First-principles data

Q: What does r2SCAN+rVV10 give for Ag3InF6 [P2_1/c, #14]?
A: The m*_DOS,e is 0.45 m₀, the hole DOS mass is 20.66 m₀, the closest approach in energy of the next band to the lowest conduction band in the vicinity of the CBM is 2.68 eV, the electron effective mass in the lightest direction is 0.43 m₀, the m*e along the heaviest axis is 0.49 m₀ and the energy separation between the CBM and the opposite-spin conduction band edge is 0.00 eV.

Q: What does HSE give for Cu2NiSiTe4 [I-42m, #121]?
A: The volume per atom is 25.9 Å³ per atom.

Task: estimate the the study of a molecule's splitting in DFT (r2SCAN, on a path from the gas that only a learned potential relaxed) result for the (100) facet of Sc8InS4 [I4/m, #87] (remark: on (100)).
Answer: r2SCAN E_act for surface dissociation of H2 (gas-phase initial state) 0 eV

Q: What does r²SCAN give for a neutral oxygen vacancy in Mn2GaO6 [P4_2/mnm, #136] (O-rich)?
A: The formation energy E_f is 0.38 eV.

Task: estimate the r²SCAN result for RaNb2O6 [Fd-3m, #227].
Answer: ρ 6.06 g cm⁻³, decomposition energy (negative if stable) 91 meV/atom and cohesive energy (E_coh) 6.48 eV per atom

Q: What does RPBE give for the (001) surface of FePd [C2/m] (slab: large)?
A: The energy of oxygen adsorption with the revised Perdew–Burke–Ernzerhof (RPBE) functional is 0.75 eV.

Q: What does r²SCAN give for InTi5O4Te2 [P4/mmm, #123]?
A: The volume per atom is 17.0 Å³ per atom.

Task: estimate the r2SCAN+rVV10 result for KPtIn3 [P4/nmm, #129].
Answer: ρ 5.86 g cm⁻³, cohesive energy (E_coh) 3.30 eV per atom and electronic DOS g(EF) 0.46 per eV per atom

Task: estimate the GGA-PBEsol result for Cs3Ga13As10 [R-3, #148].
Answer: formation energy from the elements -0.29 eV per atom

Q: What does r²SCAN give for the (001) facet of TlV4Se4S4 [Cm, #8]?
A: The surface energy γ is 0.09 J/m^2.

Task: estimate the r²SCAN result for GdAsO3 [Pnma].
Answer: volume per atom 14.4 Å³ per atom

Q: What does r2SCAN+rVV10 give for CsY3Zr5N9 [P3m1, #156]?
A: The volume per atom is 13.9 Å³ per atom.

Q: What does r²SCAN give for LiWO2 [P-1, #2]?
A: The modulus of rigidity (G) is 103 GPa and the elastic modulus is 258 GPa.

Task: estimate the r2SCAN+rVV10 result for SrRuSi [P4/nmm, #129].
Answer: bulk modulus 34 GPa

Task: estimate the r²SCAN result for the (010) surface of Nb3WIr2Pt6 [Pmm2].
Answer: surface energy γ 2.48 J/m^2

Task: estimate the r²SCAN result for beta-Sr2SiO4 [P2_1/c, #14].
Answer: modulus of rigidity (G) 50 GPa and elastic modulus 127 GPa

Task: estimate the r²SCAN result for the (100) facet of HfTa2Co2CuInSn2 [Imm2, #44] (nonmagnetic calculation).
Answer: surface energy γ 2.19 J/m^2

Task: estimate the r2SCAN+rVV10 result for HgGaS2Cl [Pca2_1, #29].
Answer: volume per atom 24.5 Å³ per atom

Q: What does r²SCAN give for SrLaCuTiO6 [P2/c, #13]?
A: The ρ is 6.13 g cm⁻³, the decomposition energy (negative if stable) is 15 meV/atom, the cohesive energy (E_coh) is 5.98 eV per atom and the electronic DOS g(EF) is 0.02 per eV per atom.

Task: estimate the r²SCAN result for Ni2CuAl [I4/mmm].
Answer: bulk modulus 187 GPa

Task: estimate the the study of doping limits (r2SCAN, against HSE06's band edges) result for ordered Sn0.1Ge0.9 [I-4, #82].
Answer: p-type doping limit above the VBM -1.54 eV and n-type doping limit below the conduction band minimum -0.62 eV

Q: What does r2SCAN+rVV10 give for the (110) facet of Pt2B [Cmcm, #63]?
A: The work function φ is 5.30 eV.

Q: What does r²SCAN give for GaZr2AsSeS [P-4m2, #115]?
A: The volume per atom is 18.6 Å³ per atom.

Task: estimate the r²SCAN result for Y4Ga2O9 [P2_1/c, #14].
Answer: ρ 5.05 g cm⁻³, decomposition energy (negative if stable) 29 meV/atom and cohesive energy (E_coh) 6.46 eV per atom

Task: estimate the GGA-PBEsol result for Ti2IrO6 [P42/mnm].
Answer: formation energy from the elements -2.29 eV per atom

Task: estimate the r²SCAN result for Fe4Co3Pt [R-3m, #166].
Answer: average formation energy E_f for a vacancy set 1.03 eV

Q: What does r2SCAN+rVV10 give for TlPt2S3 [P-3m1, #164]?
A: The modulus of rigidity (G) is 25 GPa and the elastic modulus is 63 GPa.

Q: What does r2SCAN+rVV10 give for Na3O(N3) [P4/mbm]?
A: The magnetic moment per atom is 0.00 μ_B/atom.

Task: estimate the r²SCAN result for Zr3Te [P4_2/n, #86].
Answer: formation energy from the elements -0.56 eV per atom

Q: What does HSE give for CuNiVO4 [Imma, #74]?
A: The calculated band gap is 1.69 eV.

Q: What does r²SCAN give for ThScAl [I4/mmm, #139]?
A: The formation energy from the elements is -0.25 eV per atom.

Q: What does r²SCAN give for Ni3Ga2GeSi3 [P3m1, #156]?
A: The bulk modulus is 143 GPa.